1. C16H15NO8 [P-1]: r²SCAN+rVV10 splitting of the top two valence bands 0.00 eV